Computed values

* Y3ZrRh4 in P4/mmm, tetragonal: r2SCAN meta-GGA bulk elastic modulus 128 GPa
* TiPtGa in P63/mmc, hexagonal: r2SCAN meta-GGA bulk elastic modulus 170 GPa
* KO3 (potassium ozonide) in I4/mcm, tetragonal: r²SCAN+rVV10 bulk elastic modulus 25 GPa
* BaP2N4 in Ama2, orthorhombic: r2SCAN meta-GGA bulk elastic modulus 152 GPa
* AgAuIn2Te4 in Pbam, orthorhombic: r²SCAN+rVV10 bulk elastic modulus 24 GPa
* NaCl-type barium selenide: r2SCAN meta-GGA bulk elastic modulus 39 GPa [experimental value: bulk modulus 39.6 GPa (298 K, isothermal)]
* SrPtP in P63/mmc: r2SCAN meta-GGA bulk elastic modulus 93 GPa
* Er2Ir6B in Fm-3m, cubic: DFT (PBE) bulk elastic modulus 230 GPa
* CsMnSeS in Immm: r2SCAN meta-GGA bulk elastic modulus 14 GPa
* RbAl(CO3)2 in R-3m: r²SCAN+rVV10 bulk elastic modulus 74 GPa
* orthorhombic CaTiO3 in Pnma: r2SCAN meta-GGA bulk elastic modulus 191 GPa [experimental value: bulk modulus 176 GPa]
* Re4Os5Pd in Amm2, orthorhombic, no spin: r2SCAN meta-GGA bulk elastic modulus 395 GPa
* AlMoF6 in R-3: r2SCAN meta-GGA bulk elastic modulus 32 GPa
* YAu2Cd in Fm-3m, cubic: r2SCAN meta-GGA bulk elastic modulus 98 GPa
* Li3Ca3SbAs2 in P-62m, hexagonal: r2SCAN meta-GGA bulk elastic modulus 45 GPa
* Ta3Mn3B2C in P-62m, hexagonal: DFT (PBE) bulk elastic modulus 299 GPa
* VMoCr2Ge in R3m, rhombohedral: r2SCAN meta-GGA bulk elastic modulus 163 GPa
* UOs in Pmma: r2SCAN meta-GGA bulk elastic modulus 220 GPa
* ZrCoInGa4 in P4/mmm: r2SCAN meta-GGA bulk elastic modulus 112 GPa
* Pb2TiVO6 in Pmm2, orthorhombic: r²SCAN+U bulk elastic modulus 70 GPa
* half-Heusler LiGaSi: DFT (PBE) bulk elastic modulus 58 GPa
* Lu3Ni2PdIn3 in P-62m, hexagonal: r2SCAN meta-GGA bulk elastic modulus 101 GPa
* Lu3Ni2CuAl3 in P-62m: r2SCAN meta-GGA bulk elastic modulus 106 GPa
* TlCuBr2 in I-42d, tetragonal: r²SCAN+rVV10 bulk elastic modulus 28 GPa